First-principles data

compound  symmetry  case  functional  remark  result
Si₃Ge₃N₈  C2  -  revTPSS  doubtful: it includes the strain energy of another functional's geometry  energy of mixing from Si3N4 and Ge3N4 in the I-43d structure 1.042 meV/atom
Ga₂Al₂P₃Sb  R3m  Te_Sb, 1-in-4 replacement  DFT-LDA  doubtful  substitution energy -0.11 eV
BaSrO₂ (110)  P4/mmm  d_slab = 8.0 Å  GGA-PBEsol  -  ionization energy 3.05 eV
InGaAsSb  Pmm2  (100) surface, 10.9 Å film  SevenNet-l3i5+D3(BJ) (machine-learned potential)  -  surface energy 0.56 J/m²
Ba5Al5Pb  P-6m2  Ga substituting for Al (3-fold site), 1 in 15  GGA-PBEsol  -  density of states within about 0.4 eV of the Fermi level 0.504 states/eV per atom
In₂GaAlO₆  Cm  -  MACE-MPA-0 (machine-learned potential)  -  volume 12.5 Å³ per atom
Li₂TaNbO₆  R3̄  -  GGA-PBE  -  volume 10.9 Å³ per atom
MgTa₂O₆ (001)  P4₂/mnm  d_slab = 13.8 Å  HSE06@PBE  -  electron affinity 4.07 eV
CdZn₂S₂Se  Imm2  Cl_Se, 1-in-5 replacement  GGA-PBE  -  substitution energy 0.74 eV
NiO  P42/mmc  (101) surface, 9.7 Å film  RPBE  -  surface energy 0.91 J/m²
Ti4S2Se3Te3  P3m1  -  r²SCAN+rVV10  -  lattice constant a 3.536 Å; lattice constant c 26.19 Å
Ag₂As₂S₃Te₃  Cm  -  PET-OMat-S (machine-learned potential)  -  formation energy 0.04 eV per atom